{"compound": "tetragonal Sc-Pd-Zn compound Sc3Pd2Zn", "space_group": "P4/mmm", "system": "(110) face, slab thickness = 4.7 Å", "method": "DFT-LDA", "workfunction [eV]": 3.1}
{"compound": "Ni2Cu", "space_group": "C2/c", "system": "(001) surface, 8.1 Å film", "method": "r²SCAN", "workfunction [eV]": 4.9}
{"compound": "rhombohedral Ba-Sr-Pd-Ga compound BaSrPdGa", "space_group": "R3m", "system": "(11-20) face, slab thickness = 4.4 Å", "method": "r²SCAN", "workfunction [eV]": 2.6}
{"compound": "orthorhombic YAsO", "space_group": "Imm2", "system": "(100) face, slab thickness = 9.8 Å", "method": "SG4", "remark": "doubtful: the cell's symmetry or starting geometry may have kept it from a lower structure", "workfunction [eV]": 3.7}
{"compound": "Li3SmBi2", "space_group": "P-3m1", "system": "(10-10) surface, 4.1 Å film", "method": "GGA-PBEsol", "workfunction [eV]": 3.2}
{"compound": "monoclinic Mg-Zn-Al compound Mg3ZnAl", "space_group": "C2/m", "system": "(110) face, slab thickness = 8.3 Å", "method": "HSE", "workfunction [eV]": 3.5}
{"compound": "HfPtGe", "space_group": "Pnma", "system": "(001) surface, 7.6 Å film", "method": "WC", "workfunction [eV]": 3.4}
{"compound": "Sc3RhNi2Sn3", "space_group": "P-62m", "system": "(10-10) surface, 12.6 Å film", "method": "HSE", "workfunction [eV]": 3.7}
{"compound": "rhombohedral Sb3Te2", "space_group": "R-3m", "system": "(11-20) face, slab thickness = 10.5 Å", "method": "SCAN+rVV10", "workfunction [eV]": 4.8}
{"compound": "orthorhombic Ta-Pt compound TaPt", "space_group": "Cmcm", "system": "(110) face, slab thickness = 5.4 Å", "method": "GGA-PBEsol", "workfunction [eV]": 4.3}
{"compound": "orthorhombic La-Au-Cu compound La2AuCu", "space_group": "Pmn21", "system": "(110) face, slab thickness = 7.9 Å", "method": "HSE", "workfunction [eV]": 2.9}
{"compound": "hexagonal Sr-Ti-Sn compound SrTiSn3", "space_group": "P63/mmc", "system": "(11-20) face, slab thickness = 6.9 Å", "method": "vdW-DF-cx", "workfunction [eV]": 4.0}
{"compound": "hexagonal Sc-Rh-Pd-Ga compound Sc3RhPd2Ga3", "space_group": "P-62m", "system": "(10-10) face, slab thickness = 19.0 Å", "method": "GGA-PBEsol", "workfunction [eV]": 3.9}
{"compound": "triclinic La-Cu-Sn compound La8CuSn2", "space_group": "P-1", "system": "(010) face, slab thickness = 12.9 Å", "method": "GGA-PBEsol", "workfunction [eV]": 3.2}
{"compound": "hexagonal Au-Ag compound Au3Ag", "space_group": "P-6m2", "system": "(11-20) face, slab thickness = 7.1 Å", "method": "GGA-PBEsol", "workfunction [eV]": 5.0}
{"compound": "yttrium manganese iron germanide (YMnFeGe2)", "system": "(100)-oriented film, t ≈ 8 Å, outermost Mn atoms replaced with Cr", "method": "GGA-PBEsol", "workfunction [eV]": 4.2}